DFT results

At the r²SCAN level, AlAgCu2 (P4mm) shows a phonon-limited basal-plane resistivity at room temperature of 5.221 μΩ cm, a phonon-limited electrical resistivity ρ_c at room temperature of 5.864 μΩ cm, an electron-phonon coupling constant λ of 0.296 and an electron mean free path at room temperature of 16.36 nm. According to r²SCAN, TiTa3V2N6 (R32, #155) has a phonon-limited basal-plane resistivity at room temperature of 59.54 μΩ cm, a phonon-limited electrical resistivity ρ_c at room temperature of 31.06 μΩ cm, an electron-phonon coupling constant λ of 0.300 and an electron mean free path at room temperature of 4.846 nm. According to r²SCAN, dihafnium nitride (P-3m1, #164) has a phonon-limited basal-plane resistivity at room temperature of 44.51 μΩ cm, a phonon-limited electrical resistivity ρ_c at room temperature of 38.24 μΩ cm, an electron-phonon coupling constant λ of 0.610 and an electron mean free path at room temperature of 3.186 nm. According to r²SCAN, HfLi2 (P6/mmm, #191) has a phonon-limited basal-plane resistivity at room temperature of 43.02 μΩ cm, a phonon-limited electrical resistivity ρ_c at room temperature of 22.82 μΩ cm, an electron-phonon coupling constant λ of 0.592 and an electron mean free path at room temperature of 5.838 nm. According to r²SCAN, TiBC (P63/mmc, #194) (same cell size and shape as ScBC) (remark: doubtful) has a phonon-limited basal-plane resistivity at room temperature of 55.13 μΩ cm, a phonon-limited electrical resistivity ρ_c at room temperature of 54.15 μΩ cm, an electron-phonon coupling constant λ of 1.960 and an electron mean free path at room temperature of 1.408 nm. According to GGA-PBEsol, Y3ScC2Te2 (P3m1, #156) (same cell size and shape as Y3ScC2Se2) has a phonon-limited basal-plane resistivity at room temperature of 26.75 μΩ cm, a phonon-limited electrical resistivity ρ_c at room temperature of 98.69 μΩ cm, an electron-phonon coupling constant λ of 0.211 and an electron mean free path at room temperature of 11.30 nm. At the r²SCAN level, ordered NbNiGe0.5Si0.5 (P4mm, #99) shows a phonon-limited basal-plane resistivity at room temperature of 45.38 μΩ cm, a phonon-limited electrical resistivity ρ_c at room temperature of 17.09 μΩ cm, an electron-phonon coupling constant λ of 0.379 and an electron mean free path at room temperature of 4.180 nm. According to r²SCAN, RuRh4Al5 (P4/mmm, #123) has a phonon-limited basal-plane resistivity at room temperature of 5.413 μΩ cm, a phonon-limited electrical resistivity ρ_c at room temperature of 5.182 μΩ cm, an electron-phonon coupling constant λ of 0.107 and an electron mean free path at room temperature of 46.25 nm. At the r²SCAN level, Nb4B2SnAs (P-6m2, #187) shows a phonon-limited basal-plane resistivity at room temperature of 27.12 μΩ cm, a phonon-limited electrical resistivity ρ_c at room temperature of 28.52 μΩ cm, an electron-phonon coupling constant λ of 0.302 and an electron mean free path at room temperature of 8.031 nm. According to r²SCAN, ZrTaAlC (P63mc, #186) has a phonon-limited basal-plane resistivity at room temperature of 17.32 μΩ cm, a phonon-limited electrical resistivity ρ_c at room temperature of 21.43 μΩ cm, an electron-phonon coupling constant λ of 0.276 and an electron mean free path at room temperature of 10.34 nm. At the GGA-PBEsol level, Cu3GeS4 (I-42m) shows a phonon-limited basal-plane resistivity at room temperature of 26.72 μΩ cm, a phonon-limited electrical resistivity ρ_c at room temperature of 27.35 μΩ cm, an electron-phonon coupling constant λ of 0.241 and an electron mean free path at room temperature of 8.407 nm. According to r²SCAN, PtCd (P4/mmm, #123) has a phonon-limited basal-plane resistivity at room temperature of 4.540 μΩ cm, a phonon-limited electrical resistivity ρ_c at room temperature of 2.701 μΩ cm, an electron-phonon coupling constant λ of 0.163 and an electron mean free path at room temperature of 32.78 nm.